Computed values

formula; system; functional; remark; result
isolated slab with 3 metal-atom layers built from bulk ferroelectric Pca21 HfO₂ in the (001) orientation; P ∥ c, 2 H₂O(ads) per face and 1 H⁺ transferred (+ face → − face) per 26 Å² cell; r²SCAN+rVV10; not checked against measurements; "effective coordination number CN_eff for cation plane 1, starting from the surface with positive polarization charge 6.8; effective coordination number CN_eff for cation plane 2, starting from the surface with positive polarization charge 6.7; effective coordination number CN_eff for cation plane 3, starting from the surface with positive polarization charge 6.8"
isolated slab with 8 metal-atom layers built from bulk ferroelectric Pca21 ZrO₂ in the (101) orientation; bulk P ∥ c, 1×2 cell, 3 × [OH⁻(ads) on the +P face, H⁺(ads) on the −P face] per 74 Å² cell; r²SCAN+rVV10; not checked against measurements; "effective coordination number CN_eff for cation plane 1, starting from the surface with positive polarization charge 5.3; effective coordination number CN_eff for cation plane 2, starting from the surface with positive polarization charge 6.7; effective coordination number CN_eff for cation plane 3, starting from the surface with positive polarization charge 7.1; effective coordination number CN_eff for cation plane 4, starting from the surface with positive polarization charge 6.7; effective coordination number CN_eff for cation plane 5, starting from the surface with positive polarization charge 6.7; effective coordination number CN_eff for cation plane 6, starting from the surface with positive polarization charge 6.7"
a free-standing (001) film of 2 cation layers cut from non-polar orthorhombic (Pbcn) Hf0.5Zr0.5O2; indexed on a 5.0 × 5.7 × 5.2 Å cell, Hf and Zr in alternate planes, bare; r²SCAN+rVV10; "not checked against measurements; the film left that phase as it relaxed, and what it became depends on the search"; effective coordination number in cation layer 1 from the surface, averaged over both faces 4.9
unsupported ultrathin film of rutile-phase TiO₂ (P42/mnm) consisting of 5 cation planes parallel to (100); bare surfaces; r²SCAN+rVV10; not checked against measurements; "effective coordination number in cation layer 1 from the surface, averaged over both faces 4.5; effective coordination number in cation layer 2 from the surface, averaged over both faces 5.8; effective coordination number in cation layer 3 from the surface, averaged over both faces 5.9"